Crystal  Case  Theory  Remark  Result
OH-terminated amorphous SiO$_2$ (4.1 OH nm⁻²)  etch step (*O)3SiCl + HCl(g) → (*O)2SiCl2 + *OH (HCl breaking the Si-O back bond), at the Si that starts bonded to O at 1.61, O at 1.62, O at 1.64 and Cl at 2.04 Å, whose 1.64 Å bond breaks, 1.45 nm² cell  transition-state theory on rev-vdW-DF2//r2SCAN+rVV10  r2SCAN+rVV10 missed its lab check on barriers; one patch of a glass that a learned potential made; one site of one small amorphous model; the reference surface relaxed to a lower form; the surface is metastable, as it has a lower form  decadic logarithm of the barrier-crossing frequency per vacant site in s⁻¹ from the gas at 1 Torr and 25 °C -12.6; decadic logarithm of the barrier-crossing frequency per vacant site in s⁻¹ from the gas at 1 Torr and 250 °C -6.3; decadic logarithm of the barrier-crossing frequency per vacant site in s⁻¹ from the gas at 1 Torr and 600 °C -2.9; decadic logarithm of the barrier-crossing rate constant in s⁻¹ from the adsorbed state at 25 °C -9.5; decadic logarithm of the barrier-crossing rate constant in s⁻¹ from the adsorbed state at 250 °C -0.4; decadic logarithm of the barrier-crossing rate constant in s⁻¹ from the adsorbed state at 600 °C 4.4
Si(100)-(2×1), with one H on each dimer atom  etch step (*Si)2(*SiH)SiH + HF(g) → (*Si)2SiHF + *SiH2 (HF breaking the Si-Si dimer bond), 1.18 nm² cell  transition-state theory on ωB97M-V//r2SCAN+rVV10  r2SCAN+rVV10 missed its lab check on barriers  common logarithm of the reaction frequency per free site in s⁻¹ at 25 °C, gas supplied at 1 Torr -21.3; common logarithm of the reaction frequency per free site in s⁻¹ at 250 °C, gas supplied at 1 Torr -10.7; common logarithm of the reaction frequency per free site in s⁻¹ at 600 °C, gas supplied at 1 Torr -4.9; common logarithm of the elementary-step rate constant in s⁻¹ at 25 °C, referenced to the adsorbed state -15.3; common logarithm of the elementary-step rate constant in s⁻¹ at 250 °C, referenced to the adsorbed state -3.5